r2SCAN+rVV10 with HSE06 band edges gives a Pm-3m CuAu3(100)/Fm-3m MgO(100) stack (remark: this method failed a lab check: a barrier's change between two metals on one substrate) an n-type Schottky barrier of 3.64 eV and a p-type Schottky barrier of 3.05 eV. r2SCAN+rVV10 predicts that P21/c TaON(100) on a Fd-3m C(100) substrate has a work of separation of 3.41 J m-2, a minimum interfacial distance of 1.43 Å and an interface dipole barrier of -0.568 eV. r2SCAN+rVV10 with HSE06 band edges predicts that F-43m BeTe(110) on F-43m GaP(110) has a barrier height for holes going from BeTe to GaP of 0.341 eV and a barrier height for electrons going from GaP to BeTe of 0.512 eV. r2SCAN+rVV10 predicts that P63/mmc VP(10-10) on P63mc AlN(10-10) (remark: this method failed a lab check: work of separation) has a work of separation of 1.27 J m-2. r2SCAN meta-GGA predicts that LaYScAlO6 (P21) has an E_f of -3.70 eV/atom. r2SCAN+rVV10 predicts that Fm-3m LaS(100) on P63/mmc WB2(0001), fit 2 has a work of separation of 2.48 J m-2, a minimum interfacial distance of 2.68 Å and a work function difference (LaS minus WB2) of -4.38 eV. r2SCAN+rVV10 gives P-3m1 Sb2Te(0001) on a R3m InGaZnO4(11-20) substrate (remark: this method failed a lab check: work of separation) a work of separation of 0.517 J m-2. r2SCAN with HSE06's edges predicts that hexagonal La2O3 (P-3m1) (partner: Al(001)) has an electron Schottky barrier height ΦBn at the interface with Al(001) from r2SCAN with HSE06 band edges of 1.45 eV and a hole Schottky barrier at the interface with aluminum (001) from r2SCAN using HSE06 band edges of 3.84 eV. r2SCAN+rVV10 predicts that R-3m RbLuO2(10-14) on an I-42d CuAlS2(110) substrate has a work of separation of 0.895 J m-2, a minimum interfacial distance of 1.73 Å and an interface dipole barrier of -2.16 eV. r2SCAN meta-GGA gives Ga4Ti3O12 (C2/m) a compression modulus of 185 GPa. r2SCAN+rVV10 with HSE06 band edges predicts that I4/mcm Ba3SiO5(110) deposited on I41/amd TiO2(101) has a barrier height for holes going from Ba3SiO5 to TiO2 of 0.888 eV and a barrier height for electrons going from TiO2 to Ba3SiO5 of 2.23 eV. r2SCAN+rVV10 with HSE06 band edges predicts that a P63/mmc Zr(0001)/Fm-3m CaS(100) stack (remark: this method failed a lab check: a barrier's change between two metals on one substrate) has an n-type Schottky barrier of 0.636 eV and a p-type Schottky barrier of 2.76 eV.